Relaxed structures from a DFT study of a Si dangling bond (backed by one Ge, one O and one Si) near the interface of SiO2 on Si0.5Ge0.5(001) strained to Si

They can include metastable forms and reference structures, such as a clean host or a free molecule. Learned potentials proposed many of the starting structures, and made any amorphous part.

A reaction's end (Ge44H6O69Si89, charge -1, net moment 1 μB), relaxed in r2SCAN:
208
Lattice="10.8886 0 0 0 10.8886 0 0.5626 0.159 30.5215" pbc="T T T"
O 2.897 8.07 0.083
Si 1.488 1.37 0.322
O 8.404 2.633 0.287
Si 4.118 9.058 0.509
Si 4.38 4.161 0.647
Si 1.689 7.048 0.611
Si 7.291 1.526 0.791
Si 7.595 7.286 0.777
Si 9.157 9.098 0.751
Si 9.512 3.713 0.883
H 3.481 10.073 1.484
Si 2.792 5.38 1.906
Ge 5.715 2.808 2.047
Si 8.377 5.44 2.024
Ge 5.717 8.117 1.977
Ge 0.163 8.255 1.97
Ge 0.263 2.538 2.115
Si 8.296 10.806 2.131
Si 2.457 0.358 2.192
Ge 4.192 6.754 3.335
Ge 4.195 1.453 3.408
Si 1.522 4.069 3.418
Ge 9.727 6.808 3.442
Ge 9.66 1.285 3.53
Si 7.024 4.158 3.481
Si 1.464 9.569 3.486
Si 6.883 9.562 3.488
Si 2.886 2.814 4.848
Si 8.334 2.764 4.837
Si 2.882 8.195 4.756
Si 8.3 8.201 4.797
Ge 0.171 5.398 4.865
Ge 5.561 5.428 4.853
Ge 5.514 10.898 4.866
Ge 0.107 10.817 4.971
Ge 1.547 1.388 6.244
Ge 6.973 1.393 6.235
Ge 1.579 6.818 6.224
Ge 6.983 6.829 6.235
Si 4.154 9.516 6.238
Si 4.2 4.106 6.287
Si 9.657 4.065 6.263
Si 9.587 9.481 6.302
Si 8.299 5.402 7.623
Ge 0.15 8.172 7.645
Ge 5.579 8.22 7.641
Si 2.836 10.855 7.639
Ge 0.154 2.752 7.675
Ge 5.598 2.772 7.661
Si 2.868 5.437 7.669
Si 8.27 10.867 7.654
Ge 4.184 1.36 9.021
Ge 9.648 6.765 9.035
Ge 9.625 1.352 9.071
Si 1.549 4.083 9.065
Si 6.992 4.093 9.067
Ge 4.204 6.822 9.078
Si 1.511 9.528 9.055
Si 6.946 9.55 9.068
Si 2.889 2.748 10.45
Si 8.302 8.172 10.396
Si 8.306 2.76 10.48
Ge 5.606 5.415 10.475
Ge 11.033 5.382 10.461
Si 2.853 8.219 10.462
Ge 11.021 10.841 10.479
Ge 5.548 10.888 10.457
Ge 1.545 6.779 11.85
Si 9.595 9.479 11.822
Ge 1.565 1.355 11.855
Ge 6.917 1.403 11.88
Si 4.222 4.071 11.871
Si 9.662 4.067 11.891
Ge 7.012 6.813 11.87
Si 4.163 9.576 11.867
Ge 10.96 8.117 13.21
Ge 5.588 8.248 13.198
Si 8.22 10.801 13.175
Ge 11.074 2.731 13.263
Si 2.911 5.409 13.254
Si 8.34 5.413 13.289
Si 2.861 10.889 13.328
Ge 5.562 2.796 13.377
Ge 9.606 1.247 14.501
Ge 4.268 6.851 14.623
Si 1.457 9.441 14.558
Si 1.596 4.075 14.655
Si 7.022 4.148 14.747
Si 6.916 9.539 14.675
Ge 4.17 1.398 14.827
Ge 9.642 6.778 14.762
Si 10.933 10.717 15.858
Si 8.376 2.657 15.965
Si 2.802 8.167 15.966
Ge 11.132 5.386 16.093
Ge 5.818 5.712 16.119
Si 8.27 8.238 16.08
Si 3.027 2.999 16.219
Ge 5.619 10.889 16.179
O 1.085 0.882 16.568
Si 10.083 3.605 17.244
Si 7.319 1.163 17.421
Si 4.235 4.606 17.357
Si 1.834 6.579 17.394
Si 3.98 9.599 17.357
Si 9.44 9.754 17.369
Si 0.809 1.999 17.707
O 2.303 2.649 17.712
Ge 6.951 7.181 17.771
O 3.073 5.637 17.922
O 8.414 10.928 17.927
H 3.072 10.547 18.064
O 5.019 3.974 18.642
H 9.664 3.987 18.605
O 6.814 2.006 18.732
O 1.118 7.206 18.72
O 9.999 8.961 18.702
Si 5.347 8.55 18.881
O 11.232 1.195 19.036
Si 6.331 3.404 19.384
O 7.556 4.475 19.428
Si 10.643 7.667 19.444
O 9.604 6.41 19.477
Si 8.017 6.031 19.651
O 5.945 9.846 19.727
O 4.772 7.526 20.043
Si 10.933 1.234 20.616
O 5.864 3.111 20.891
O 11.05 8.134 20.942
O 9.341 1.178 20.971
O 0.675 2.606 21.162
O 7.75 6.329 21.245
Si 5.646 10.413 21.218
O 4.652 0.794 21.279
O 0.709 10.779 21.252
O 3.265 2.976 21.499
Si 4.575 7.677 21.646
Si 4.722 2.348 21.733
O 7.043 10.905 21.838
O 1.601 4.974 21.879
Si 10.936 9.44 21.887
Si 1.789 3.355 22.049
O 3.047 7.28 21.997
Si 8.6 0.264 22.098
O 4.94 9.208 22.054
O 9.355 9.72 22.137
O 5.529 6.686 22.486
Si 7.024 6.115 22.683
Si 2.335 6.077 22.808
O 6.986 4.555 23.144
O 5.204 2.529 23.271
O 0.784 9.165 23.29
O 8.746 0.994 23.525
O 1.528 2.842 23.557
O 3.477 5.251 23.606
O 1.33 6.682 23.911
O 7.724 6.962 23.875
Si 6.199 3.503 24.105
H 1.969 3.262 24.303
Si 0.672 8.053 24.453
O 10.03 7.742 24.777
O 7.204 2.564 24.95
Si 8.101 1.217 24.982
Si 3.915 5.128 25.148
O 5.331 4.362 25.169
Si 8.591 7.213 25.218
O 7.207 10.797 25.384
O 2.728 4.233 25.804
O 4.052 6.589 25.814
O 1.4 8.588 25.771
O 9.334 1.448 25.997
O 8.725 5.811 26.03
O 7.962 8.367 26.175
O 5.448 8.845 26.212
Si 6.897 9.568 26.406
H 2.82 10.598 26.356
O 0.765 2.69 26.659
Si 4.556 7.671 26.913
Si 2.146 9.43 26.932
Si 10.162 2.23 27.139
Si 2.041 3.571 27.115
O 9.359 3.604 27.485
Si 8.981 5.185 27.507
O 3.266 8.409 27.559
O 3.149 2.624 27.799
O 5.309 4.153 27.933
O 6.953 10.22 27.893
O 5.425 6.843 28.01
O 1.065 9.929 28.024
O 1.64 4.779 28.096
O 10.203 6.026 28.189
O 10.338 1.164 28.346
O 5.374 1.455 28.304
O 7.613 5.359 28.344
Si 4.562 2.834 28.547
Si 6.028 5.453 28.607
Si 6.193 0.238 29
Si 0.586 5.517 29.074
Si 11.02 10.754 29.067
O 9.91 9.739 29.686
O 1.397 6.706 29.81
O 5.159 10.137 29.782
H 7.788 7.24 29.879
O 7.26 0.91 29.993
O 4.386 3.183 30.115
O 10.891 4.45 30.114
O 5.742 5.413 30.207
O 0.97 0.334 30.349

A reaction's end (Ge44H6O69Si89, charge -1, net moment 1 μB), relaxed in r2SCAN:
208
Lattice="10.8886 0 0 0 10.8886 0 0.5626 0.159 30.5215" pbc="T T T"
O 2.856 8.173 0.162
Si 1.528 1.3 0.279
O 8.382 2.659 0.265
Si 4.371 4.17 0.646
Si 1.689 7.098 0.621
Si 9.12 9.121 0.738
Si 3.883 9.37 0.686
Si 7.273 1.537 0.794
Si 9.255 3.93 0.796
Si 7.427 7.443 0.759
H 10.126 3.438 1.93
Si 2.812 5.415 1.901
Si 2.714 0.064 1.991
Ge 5.686 2.791 2.046
Si 8.182 5.589 1.985
Ge 0.117 8.244 1.966
Ge 5.586 8.3 1.981
Si 8.303 10.828 2.129
Ge 0.583 2.254 2.243
Ge 4.223 6.777 3.332
Ge 4.21 1.354 3.366
Si 1.611 4.048 3.426
Ge 9.702 6.774 3.408
Si 1.5 9.549 3.432
Ge 9.693 1.249 3.541
Si 7.008 4.149 3.459
Si 6.913 9.559 3.508
Si 2.88 8.171 4.747
Si 2.946 2.751 4.832
Si 8.37 2.775 4.805
Ge 0.172 5.357 4.819
Ge 5.569 5.422 4.846
Si 8.323 8.179 4.797
Ge 5.552 10.89 4.879
Ge 0.157 10.77 4.955
Ge 1.569 1.363 6.232
Ge 7.011 1.395 6.22
Ge 1.58 6.785 6.197
Ge 6.997 6.813 6.231
Si 4.167 9.499 6.222
Si 4.23 4.072 6.273
Si 9.676 4.053 6.256
Si 9.618 9.456 6.293
Si 2.876 5.405 7.642
Si 8.318 5.391 7.619
Ge 0.173 8.142 7.639
Ge 5.588 8.203 7.631
Si 2.859 10.838 7.633
Si 8.299 10.853 7.637
Ge 0.174 2.73 7.66
Ge 5.639 2.764 7.658
Ge 4.21 1.349 9.007
Ge 9.664 6.751 9.033
Si 1.532 9.508 9.046
Ge 9.646 1.336 9.062
Si 1.563 4.064 9.054
Si 7.018 4.084 9.07
Ge 4.211 6.797 9.057
Si 6.962 9.538 9.05
Si 2.909 2.732 10.438
Si 8.315 8.161 10.387
Ge 5.567 10.876 10.447
Si 8.329 2.744 10.477
Ge 5.618 5.404 10.466
Ge 11.049 5.365 10.455
Si 2.871 8.197 10.453
Ge 11.039 10.824 10.469
Ge 1.584 1.339 11.845
Ge 1.559 6.763 11.845
Si 9.61 9.466 11.815
Ge 6.934 1.388 11.874
Si 4.238 4.057 11.864
Si 9.681 4.053 11.889
Ge 7.024 6.802 11.862
Si 4.183 9.56 11.856
Ge 10.974 8.104 13.204
Ge 5.603 8.236 13.195
Si 8.236 10.788 13.172
Ge 11.094 2.714 13.258
Si 2.927 5.395 13.25
Si 8.354 5.402 13.283
Si 2.879 10.874 13.321
Ge 5.577 2.783 13.37
Ge 9.622 1.234 14.496
Ge 4.282 6.839 14.619
Si 1.472 9.43 14.552
Si 1.612 4.062 14.652
Si 7.035 4.136 14.741
Si 6.929 9.527 14.673
Ge 4.185 1.385 14.823
Ge 9.654 6.768 14.757
Si 10.947 10.704 15.855
Si 8.39 2.645 15.959
Si 2.814 8.154 15.963
Ge 11.145 5.375 16.085
Ge 5.83 5.698 16.117
Si 8.28 8.223 16.08
Si 3.038 2.983 16.219
Ge 5.632 10.877 16.178
O 1.093 0.869 16.572
Si 10.093 3.598 17.237
Si 7.333 1.154 17.419
Si 4.248 4.591 17.357
Si 1.845 6.566 17.392
Si 3.991 9.586 17.354
Si 9.451 9.741 17.365
Si 0.816 1.99 17.707
O 2.312 2.636 17.712
Ge 6.961 7.168 17.776
O 3.084 5.623 17.918
O 8.428 10.917 17.922
H 3.079 10.534 18.056
O 5.035 3.965 18.643
H 9.667 3.986 18.594
O 6.833 2 18.729
O 1.126 7.19 18.719
O 10.011 8.949 18.697
Si 5.354 8.539 18.884
O 11.226 1.192 19.036
Si 6.346 3.396 19.387
O 7.571 4.467 19.438
Si 10.655 7.658 19.446
O 9.613 6.404 19.49
Si 8.027 6.024 19.666
O 5.951 9.838 19.725
O 4.781 7.518 20.05
Si 10.937 1.236 20.619
O 5.876 3.101 20.892
O 11.065 8.135 20.939
O 9.348 1.186 20.992
O 0.688 2.608 21.152
Si 5.651 10.409 21.214
O 0.715 10.78 21.25
O 4.656 0.79 21.272
O 7.756 6.322 21.259
O 3.276 2.977 21.497
Si 4.73 2.343 21.73
Si 4.58 7.675 21.652
O 7.049 10.902 21.831
O 1.611 4.976 21.867
Si 10.944 9.441 21.884
Si 1.798 3.358 22.043
O 3.051 7.284 22.003
Si 8.603 0.26 22.108
O 4.945 9.208 22.053
O 9.362 9.718 22.131
O 5.535 6.689 22.497
Si 7.028 6.114 22.699
Si 2.33 6.08 22.806
O 6.981 4.556 23.16
O 5.208 2.52 23.27
O 0.788 9.17 23.289
O 8.731 0.971 23.545
O 1.531 2.848 23.55
O 3.467 5.256 23.614
O 1.306 6.68 23.894
O 7.729 6.96 23.893
Si 6.191 3.498 24.113
H 1.957 3.273 24.302
Si 0.672 8.057 24.451
O 10.027 7.772 24.792
Si 8.092 1.213 25.003
O 7.197 2.561 24.958
O 5.31 4.348 25.173
Si 3.904 5.132 25.156
Si 8.593 7.228 25.237
O 7.2 10.804 25.434
O 2.704 4.259 25.816
O 4.054 6.589 25.821
O 1.424 8.577 25.76
O 9.332 1.459 26.005
O 8.751 5.826 26.05
O 7.953 8.371 26.199
O 5.438 8.84 26.212
Si 6.879 9.566 26.444
H 2.831 10.591 26.368
O 0.77 2.68 26.656
Si 4.556 7.667 26.925
Si 2.152 9.419 26.933
Si 10.168 2.231 27.146
Si 2.042 3.562 27.121
O 9.379 3.611 27.505
Si 8.997 5.192 27.523
O 3.263 8.399 27.573
O 3.17 2.621 27.774
O 5.324 4.162 27.936
O 6.898 10.189 27.941
O 5.437 6.84 28.011
O 1.049 9.916 28.004
O 1.632 4.732 28.143
O 10.218 6.022 28.226
O 5.401 1.48 28.315
O 10.345 1.165 28.352
O 7.633 5.364 28.364
Si 4.571 2.846 28.545
Si 6.043 5.459 28.617
Si 6.16 0.239 29.043
Si 0.609 5.527 29.103
Si 11.013 10.739 29.055
O 9.893 9.736 29.668
O 1.443 6.719 29.798
H 7.684 7.336 29.857
O 5.101 10.223 29.863
O 7.276 0.903 30
O 4.351 3.212 30.105
O 10.915 4.493 30.199
O 5.767 5.403 30.217
O 0.97 0.294 30.343

A reaction's end (Ge44H6O69Si89, charge -1, net moment 1 μB), relaxed in r2SCAN:
208
Lattice="10.8886 0 0 0 10.8886 0 0.5626 0.159 30.5215" pbc="T T T"
O 7.923 2.917 0.062
O 2.823 8.127 0.16
Si 1.53 1.267 0.529
Si 4.339 4.143 0.65
Si 1.646 7.074 0.641
Si 3.903 9.287 0.642
Si 7.161 1.595 0.729
Si 9.267 3.668 0.707
Si 7.6 7.379 0.764
Si 9.224 9.206 0.808
Ge 10.341 1.733 1.444
Si 2.789 5.413 1.901
Ge 5.653 8.224 1.912
Si 8.366 5.467 2
Ge 0.14 8.243 2.047
Si 2.781 10.847 2.023
Si 8.29 0.05 2.099
Ge 5.63 2.786 2.088
H 0.678 3.237 2.733
Ge 4.227 6.786 3.304
Ge 4.172 1.358 3.395
Si 1.584 4.149 3.491
Si 7.008 4.163 3.455
Ge 9.712 6.779 3.468
Si 1.516 9.541 3.484
Si 6.885 9.579 3.454
Ge 9.612 1.304 3.65
Si 2.897 2.76 4.841
Ge 5.561 5.44 4.832
Si 2.903 8.175 4.784
Si 8.294 8.21 4.789
Si 8.33 2.827 4.884
Ge 0.185 5.432 4.915
Ge 0.156 10.818 4.949
Ge 5.543 10.897 4.875
Ge 6.978 1.407 6.247
Ge 6.98 6.833 6.228
Si 4.174 9.525 6.245
Ge 1.546 1.388 6.262
Si 4.214 4.087 6.26
Si 9.669 4.103 6.302
Ge 1.596 6.834 6.267
Si 9.614 9.489 6.278
Si 8.295 10.873 7.648
Ge 0.155 2.751 7.692
Ge 5.604 2.779 7.675
Si 2.884 5.415 7.672
Si 8.303 5.435 7.651
Ge 0.157 8.19 7.663
Ge 5.588 8.217 7.65
Si 2.848 10.862 7.654
Ge 4.191 1.37 9.034
Ge 9.633 1.352 9.085
Si 1.554 4.08 9.078
Si 6.995 4.106 9.082
Ge 4.214 6.814 9.079
Ge 9.658 6.787 9.056
Si 1.517 9.542 9.073
Si 6.96 9.557 9.066
Si 8.309 8.187 10.416
Si 2.894 2.748 10.469
Si 8.311 2.763 10.49
Ge 5.61 5.424 10.492
Ge 11.039 5.39 10.468
Si 2.861 8.215 10.468
Ge 5.561 10.898 10.461
Ge 11.029 10.854 10.498
Si 9.603 9.493 11.84
Ge 1.569 1.362 11.876
Ge 6.92 1.408 11.89
Si 4.228 4.078 11.886
Si 9.672 4.072 11.898
Ge 1.548 6.783 11.86
Ge 7.016 6.823 11.883
Si 4.177 9.578 11.869
Ge 10.967 8.12 13.222
Ge 5.593 8.251 13.212
Si 8.223 10.813 13.194
Ge 11.078 2.736 13.281
Si 2.915 5.418 13.273
Si 8.349 5.42 13.299
Si 2.872 10.89 13.339
Ge 5.566 2.797 13.39
Ge 9.61 1.256 14.517
Ge 4.276 6.856 14.637
Si 1.467 9.443 14.568
Si 1.6 4.079 14.672
Si 6.917 9.544 14.686
Ge 4.177 1.397 14.841
Si 7.027 4.151 14.754
Ge 9.65 6.783 14.77
Si 10.942 10.723 15.864
Si 8.379 2.663 15.98
Si 2.812 8.171 15.984
Ge 11.135 5.391 16.105
Ge 5.821 5.71 16.13
Si 8.273 8.239 16.086
Si 3.028 2.994 16.237
Ge 5.62 10.887 16.196
O 1.095 0.889 16.568
Si 10.087 3.612 17.256
Si 7.324 1.163 17.43
Si 4.242 4.599 17.371
Si 1.843 6.578 17.402
Si 3.986 9.599 17.385
Si 9.447 9.755 17.371
Si 0.806 1.999 17.713
O 2.301 2.649 17.73
Ge 6.956 7.181 17.777
O 3.08 5.633 17.928
O 8.421 10.927 17.927
H 3.073 10.547 18.084
H 9.675 3.988 18.62
O 6.82 2.001 18.74
O 5.025 3.968 18.654
O 1.127 7.206 18.725
O 10.006 8.955 18.696
Si 5.362 8.548 18.903
O 11.196 1.182 19.021
Si 6.341 3.401 19.393
O 7.564 4.473 19.419
Si 10.646 7.66 19.44
O 9.609 6.402 19.463
Si 8.024 6.027 19.652
O 5.974 9.839 19.743
O 4.799 7.519 20.063
Si 10.934 1.231 20.611
O 5.887 3.108 20.901
O 11.043 8.124 20.936
O 9.353 1.2 21.011
O 0.712 2.598 21.119
O 7.758 6.325 21.242
Si 5.67 10.409 21.234
O 0.71 10.768 21.226
O 4.672 0.786 21.281
O 3.295 2.954 21.506
Si 4.751 2.336 21.744
Si 4.598 7.672 21.668
O 1.654 4.965 21.797
Si 10.934 9.436 21.871
O 7.057 10.922 21.857
Si 1.813 3.352 22.02
O 3.066 7.287 22.006
Si 8.614 0.271 22.13
O 4.969 9.203 22.07
O 9.356 9.721 22.124
O 5.551 6.679 22.508
Si 7.053 6.116 22.694
Si 2.332 6.064 22.771
O 7.019 4.557 23.155
O 5.239 2.521 23.278
O 0.782 9.16 23.267
O 1.508 2.87 23.527
O 8.761 0.965 23.573
O 3.455 5.254 23.608
O 1.236 6.633 23.8
O 7.777 6.978 23.858
Si 6.225 3.505 24.114
H 1.943 3.275 24.285
Si 0.685 8.023 24.407
O 10.056 7.786 24.84
Si 8.104 1.207 25.026
O 7.226 2.568 24.965
Si 3.917 5.129 25.145
O 5.339 4.372 25.152
Si 8.608 7.231 25.229
O 7.187 10.804 25.424
O 1.567 8.491 25.645
O 2.746 4.226 25.809
O 4.047 6.581 25.819
O 8.727 5.817 26.02
O 9.325 1.426 26.057
O 7.947 8.37 26.179
O 5.431 8.82 26.197
H 2.868 10.568 26.306
Si 6.867 9.556 26.424
O 0.756 2.729 26.608
Si 2.17 9.393 26.843
Si 4.545 7.658 26.926
Si 2.026 3.59 27.114
Si 10.181 2.25 27.152
O 9.364 3.619 27.482
Si 8.969 5.196 27.503
O 3.258 8.404 27.57
O 3.1 2.633 27.837
O 0.936 9.868 27.766
O 5.286 4.147 27.927
O 6.879 10.174 27.923
O 5.407 6.829 28.024
O 1.611 4.8 28.09
O 10.18 6.054 28.188
O 5.345 1.45 28.278
O 7.595 5.366 28.326
O 10.449 1.228 28.381
Si 4.542 2.83 28.539
Si 6.014 5.44 28.614
Si 6.096 0.204 29.01
Si 11.267 10.817 28.965
Si 0.551 5.523 29.077
O 1.693 0.394 29.779
O 10.249 9.904 29.835
O 5.029 10.167 29.796
O 1.357 6.69 29.851
H 7.847 7.278 29.861
O 7.177 0.836 30.015
O 4.358 3.153 30.112
O 10.821 4.424 30.071
O 5.734 5.372 30.213

A reaction's end (Ge44H6O69Si89, charge -1, net moment 1 μB), relaxed in r2SCAN:
208
Lattice="10.8886 0 0 0 10.8886 0 0.5626 0.159 30.5215" pbc="T T T"
O 2.958 7.928 0.042
Si 1.419 1.295 0.241
O 8.4 2.613 0.288
Si 1.706 6.995 0.58
Si 3.904 9.187 0.562
Si 4.38 4.145 0.657
Si 9.141 9.063 0.735
Si 7.302 1.492 0.792
Si 7.518 7.301 0.795
Si 9.509 3.705 0.861
Si 2.503 10.66 1.694
Si 2.808 5.364 1.921
Ge 0.18 8.218 1.937
Ge 0.296 2.53 2.045
Ge 5.782 2.832 2.045
Si 8.382 5.455 2.006
Ge 5.626 8.214 1.953
Si 8.326 10.785 2.129
H 3.618 0.706 2.352
Ge 4.229 6.748 3.328
Si 1.535 4.035 3.396
Ge 9.759 6.783 3.427
Si 1.522 9.507 3.448
Ge 9.717 1.277 3.488
Si 7.082 4.163 3.487
Si 6.908 9.533 3.482
Ge 4.435 1.572 3.611
Si 8.392 2.737 4.829
Ge 5.592 5.419 4.842
Si 2.909 8.153 4.768
Si 8.341 8.179 4.795
Si 2.891 2.818 4.87
Ge 0.21 5.381 4.857
Ge 0.177 10.801 4.91
Ge 5.628 10.859 4.945
Ge 1.573 1.356 6.241
Ge 1.611 6.791 6.239
Ge 7.01 6.814 6.231
Si 4.182 9.493 6.24
Ge 7.056 1.392 6.277
Si 4.229 4.107 6.284
Si 9.698 4.054 6.26
Si 9.648 9.485 6.271
Si 8.333 5.392 7.624
Ge 0.183 8.163 7.641
Ge 5.615 8.206 7.649
Si 2.87 10.84 7.643
Ge 0.195 2.738 7.676
Ge 5.629 2.763 7.661
Si 2.913 5.428 7.694
Si 8.349 10.859 7.676
Ge 4.214 1.352 9.022
Ge 9.678 6.761 9.034
Ge 9.679 1.348 9.096
Si 1.582 4.073 9.074
Si 7.017 4.089 9.071
Ge 4.237 6.821 9.098
Si 1.54 9.52 9.061
Si 6.984 9.547 9.067
Si 8.329 8.164 10.403
Si 2.922 2.738 10.459
Si 8.337 2.753 10.486
Ge 5.637 5.414 10.486
Ge 11.062 5.379 10.462
Si 2.885 8.221 10.475
Ge 11.068 10.838 10.499
Ge 5.584 10.888 10.457
Si 9.623 9.478 11.824
Ge 1.601 1.353 11.873
Ge 6.941 1.402 11.884
Si 4.25 4.069 11.876
Si 9.69 4.07 11.895
Ge 1.568 6.778 11.853
Ge 7.038 6.812 11.88
Si 4.194 9.583 11.872
Ge 10.982 8.115 13.215
Ge 5.611 8.247 13.205
Si 8.245 10.801 13.18
Ge 11.097 2.728 13.271
Si 2.934 5.408 13.26
Si 8.368 5.416 13.302
Si 2.896 10.892 13.346
Ge 5.588 2.796 13.384
Ge 9.625 1.249 14.509
Ge 4.287 6.852 14.627
Si 1.475 9.445 14.559
Si 1.615 4.077 14.664
Si 6.936 9.541 14.679
Ge 4.197 1.404 14.842
Si 7.042 4.151 14.755
Ge 9.665 6.782 14.774
Si 10.954 10.72 15.866
Si 8.394 2.657 15.975
Si 2.809 8.162 15.965
Ge 11.15 5.386 16.103
Ge 5.836 5.714 16.124
Si 8.286 8.239 16.091
Si 3.045 3.002 16.228
Ge 5.641 10.888 16.186
O 1.105 0.888 16.57
Si 10.1 3.606 17.254
Si 3.984 9.6 17.341
Si 7.337 1.163 17.431
Si 4.25 4.611 17.362
Si 1.846 6.581 17.407
Si 9.459 9.755 17.377
Si 0.828 2 17.715
O 2.321 2.652 17.72
Ge 6.959 7.184 17.781
O 3.09 5.643 17.928
O 8.435 10.93 17.934
H 3.078 10.548 18.051
O 5.036 3.977 18.642
H 9.678 3.993 18.613
O 6.828 2.006 18.737
O 1.127 7.202 18.734
O 10.016 8.961 18.707
Si 5.333 8.546 18.869
O 0.361 1.189 19.038
Si 6.342 3.404 19.391
O 7.569 4.474 19.434
O 9.608 6.416 19.493
Si 10.653 7.669 19.46
Si 8.022 6.032 19.663
O 5.908 9.856 19.704
O 4.747 7.527 20.028
Si 10.925 1.24 20.615
O 9.326 1.175 20.941
O 5.861 3.108 20.891
O 11.057 8.145 20.954
O 0.651 2.621 21.157
O 7.735 6.332 21.249
Si 5.609 10.422 21.195
O 4.621 0.808 21.265
O 0.698 10.792 21.266
O 3.245 3.006 21.454
Si 4.544 7.683 21.631
Si 4.693 2.365 21.716
O 7.019 10.899 21.792
O 1.567 4.986 21.898
Si 10.923 9.452 21.898
Si 1.774 3.366 22.04
O 3.018 7.284 21.984
O 4.902 9.218 22.03
Si 8.572 0.263 22.062
O 9.336 9.724 22.116
O 5.503 6.697 22.467
Si 6.994 6.122 22.681
Si 2.311 6.092 22.818
O 6.946 4.564 23.141
O 5.146 2.554 23.26
O 0.754 9.186 23.311
O 8.684 1.002 23.482
O 1.546 2.822 23.54
O 3.457 5.268 23.609
O 1.324 6.711 23.928
O 7.684 6.975 23.872
Si 6.152 3.513 24.1
H 1.977 3.246 24.291
Si 0.641 8.07 24.473
O 9.997 7.736 24.76
Si 8.054 1.215 24.947
O 7.144 2.554 24.931
O 5.3 4.373 25.174
Si 3.878 5.129 25.157
Si 8.557 7.218 25.214
O 7.178 10.791 25.375
O 2.693 4.207 25.782
O 4.001 6.583 25.837
O 1.332 8.611 25.808
O 9.317 1.48 25.906
O 8.687 5.81 26.014
O 7.937 8.372 26.172
O 5.42 8.834 26.226
Si 6.867 9.568 26.411
H 2.775 10.607 26.382
O 0.744 2.65 26.675
Si 4.521 7.666 26.933
Si 2.106 9.441 26.967
Si 10.114 2.217 27.094
Si 2.022 3.544 27.104
O 9.328 3.598 27.449
Si 8.953 5.18 27.488
O 3.23 8.411 27.568
O 3.145 2.62 27.786
O 6.933 10.223 27.892
O 5.293 4.134 27.954
O 5.393 6.823 28.016
O 1.621 4.766 28.066
O 1.05 9.945 28.084
O 10.185 6.018 28.158
O 10.193 1.097 28.257
O 5.358 1.441 28.33
O 7.595 5.357 28.337
Si 4.542 2.815 28.568
Si 6.01 5.441 28.614
Si 6.161 0.208 29.021
Si 0.563 5.495 29.042
Si 10.894 10.743 29.046
O 9.832 9.664 29.651
O 1.378 6.664 29.799
O 5.142 10.096 29.784
H 7.77 7.234 29.887
O 7.239 0.879 30.015
O 4.37 3.163 30.141
O 10.854 4.419 30.063
O 5.749 5.387 30.219
O 0.68 0.442 30.367
